First-principles data

Formula & Space group & Method & Remark & Mixing energy relative to SrMnSn and SrMnGe in the P4/nmm structure [meV atom⁻¹] \\
\hline
Sr4Mn4SnGe3 & I4mm & PET-OMat-S (machine-learned potential) & not the ground state; doubtful: the cell and its end members may not have kept one structure & 33.47 \\